Simulation summary

At the transition-state theory on rev-vdW-DF2//r²SCAN+rVV10 level, tetrakis(ethylmethylamido)hafnium adsorbed on a full inhibitor layer of acetic acid (bound by AcOH + NH2* → C2H3O2* + NH3; 4.3 per nm²), less one molecule per cell, on a-Si3N4 with 4.3 NH2/nm² and 4.3 NH/nm² (lateral cell area: 1.16 nm²) (remark: not checked against measurements; crowded by its periodic images; one patch of a glass that a learned potential made; the slab has a lower form; with estimated vibrations) shows a Arrhenius activation energy of molecular desorption (250 °C) of 0.97 eV, a log10 of the rate constant of molecular desorption in s⁻¹ (150 °C) of 10.7 and a log10 of the rate constant of molecular desorption in s⁻¹ (250 °C) of 12.9.
According to transition-state theory on r²SCAN+rVV10, hexafluoroacetylacetone (enol) adsorbed on a-HfO2 (6.7 OH/nm²) (lateral cell area: 1.19 nm²) (remark: not checked against measurements; one patch of a glass that a learned potential made) has a Arrhenius activation energy of molecular desorption (250 °C) of 1.08 eV, a log10 of the prefactor of molecular desorption in s⁻¹ (250 °C) of 18.1, a log10 of the rate constant of molecular desorption in s⁻¹ (150 °C) of 5.1, a log10 of the rate constant of molecular desorption in s⁻¹ (250 °C) of 7.6, a log10 of the rate constant of molecular desorption in s⁻¹ (350 °C) of 9.3 and a log10 of the rate constant of molecular desorption in s⁻¹ (450 °C) of 10.4.
At the transition-state theory on optB88-vdW//r²SCAN+rVV10 level, Mo(CO)6 adsorbed on a full inhibitor layer of thiophene (bound by thiophene → C4H4S*; 2.7 per nm²) on clean (110) facet of W (lateral cell area: 1.48 nm²) (remark: not checked against measurements; with estimated vibrations) shows a Arrhenius activation energy of molecular desorption (250 °C) of 0.59 eV, a log10 of the rate constant of molecular desorption in s⁻¹ (150 °C) of 9.4, a log10 of the rate constant of molecular desorption in s⁻¹ (250 °C) of 10.8 and a log10 of the rate constant of molecular desorption in s⁻¹ (350 °C) of 11.7.
According to transition-state theory on ωB97M-V//r²SCAN+rVV10, Si2H6 adsorbed on methylated amorphous SiO2 (a model of SiOCH), with 2.8 Si-CH3 and 1.4 OH per nm² (1.45 nm² cell) (remark: not checked against measurements; one patch of a glass that a learned potential made; the slab may have a lower form) has a Arrhenius activation energy of molecular desorption (250 °C) of 0.36 eV, a log10 of the rate constant of molecular desorption in s⁻¹ (150 °C) of 10.9, a log10 of the rate constant of molecular desorption in s⁻¹ (250 °C) of 11.7, a log10 of the rate constant of molecular desorption in s⁻¹ (350 °C) of 12.3 and a log10 of the rate constant of molecular desorption in s⁻¹ (450 °C) of 12.6.
At the transition-state theory on HSE06-D3(BJ)//r²SCAN+rVV10 level, MoCl5 adsorbed on a full inhibitor layer of isopropanol (bound by iPrOH + OH* → C3H7O* + H2O; 3.6 per nm²), less one molecule per cell, on a-Al2O3 (7.2 OH/nm²) (lateral cell area: 1.11 nm²) (remark: not checked against measurements; one patch of a glass that a learned potential made; the slab has a lower form; with estimated vibrations) shows a Arrhenius activation energy of molecular desorption (400 °C) of 0.89 eV, a log10 of the rate constant of molecular desorption in s⁻¹ (250 °C) of 10.7 and a log10 of the rate constant of molecular desorption in s⁻¹ (400 °C) of 12.6.
According to transition-state theory on rev-vdW-DF2//r²SCAN+rVV10, MoO2Cl2 adsorbed on a full inhibitor layer of butanal (bound by butanal → C4H7O* + ½ H2; 5.9 per nm²) on clean (110) facet of Mo (lateral cell area: 1.54 nm²) (remark: not checked against measurements; it binds more strongly between the inhibitors; the adsorbed precursor is ionized, so this holds only at about one per cell; with estimated vibrations) has a Arrhenius activation energy of molecular desorption (400 °C) of 0.47 eV, a log10 of the rate constant of molecular desorption in s⁻¹ (250 °C) of 11.8 and a log10 of the rate constant of molecular desorption in s⁻¹ (400 °C) of 12.9.
At the transition-state theory on rev-vdW-DF2//r²SCAN+rVV10 level, isopropoxodimethylaluminium adsorbed on a full inhibitor layer of acetylacetone (enol) (bound by Hacac → C5H7O2* + ½ H2; 2.5 per nm²) on bare Ru(0001) (1.57 nm² cell) (remark: not checked against measurements; with estimated vibrations) shows a Arrhenius activation energy of molecular desorption (250 °C) of 1.26 eV, a log10 of the rate constant of molecular desorption in s⁻¹ (150 °C) of 4.6, a log10 of the rate constant of molecular desorption in s⁻¹ (250 °C) of 7.5 and a log10 of the rate constant of molecular desorption in s⁻¹ (350 °C) of 9.4.